DFT results

When fcc Cu(100) surface covered by a thin TiN layer quenched from the melt (45 atoms/nm² layer, averaged over 2 samples, 102 Å² surface cell) is calculated with DFT-r2SCAN (remark: a learned potential made the layer), the mean Cu-N nearest-neighbour distance for bonds between added atoms and the substrate is 2.12 Å and the mean Cu-Ti nearest-neighbour distance for bonds between added atoms and the substrate is 2.87 Å.